Calculated properties

At the r²SCAN level, a (010) slab of La2PtSn2 (space group C2/m, no. 12) (7.0 Å thick layer) shows a surface energy γ of 1.16 J/m2.
According to vdW-DF2, RuPd7Pt (space group Imm2) (remark: doubtful: the cells may be in different spin or electronic states, so their differences needn't come from the stated change) has an atomic volume of 16.9 Å³/atom.
At the TASK level, TaRuCoZn (space group F-43m, no. 216) shows a calculated energy band gap of 0.00 eV.
At the HSE06 level, ZrTaAlC (space group Imm2, no. 44) shows a calculated energy band gap of 0.00 eV.
At the r2SCAN+rVV10 level, Sr2CrTaO6 (space group I4/m, no. 87) (remark: not the ground state) shows a maximum site-projected spin moment of 2.492 μ_B.
According to r²SCAN, a (100) slab of TaPt4 (space group I4/m, no. 87) (12.5 Å thick layer) has a workfunction of 5.10 eV.
At the PBEsol0 level, CdHg3Se3Te (space group R3m, no. 160) shows a calculated largest energy gap near the Fermi level of 0.720 eV and a calculated energy separation between the highest filled and lowest empty states of 0.720 eV.
According to LDA, a neutral silicon antisite on the germanium site (next to 4 Ge) in ordered Ge0.6Si0.4 (space group I41/amd, no. 141) (Ge-rich case, periodic cell with 30 atoms) (remark: doubtful: it includes the strain energy of another functional's geometry) has a formation enthalpy of 0.00 eV.